Calculated properties

low-density amorphous InGaZnO<sub>4</sub> (5.53 g/cm³), O atom (bonded to 1 In and 2 Ga; 3.84 Å from the defect) at interstitial H (charge -1; as a hydroxyl; nearest metals Zn at 2.3 Å, In at 2.6 Å, Zn at 2.9 Å, In at 2.9 Å and Ga at 2.9 Å) by LAK on r2SCAN geometries (remark: such values missed their lab check; a learned potential made the glass; metals trap two of the electrons, and in HSE06 such forms are almost never as stable as charge +1) → NQCC C_Q for ¹⁷O 5.56 MHz